Calculated properties

When a substitutional In impurity at the Si site in β-silicon carbide (charge -1) is calculated with HSE06 hybrid DFT (remark: from a small supercell, whose images affect the defect strongly), the shortest In–C distance around In (×4) is 2.11 Å and the In–C stretching force constant for the 4 nearest C neighbors is 11.1 eV/Å².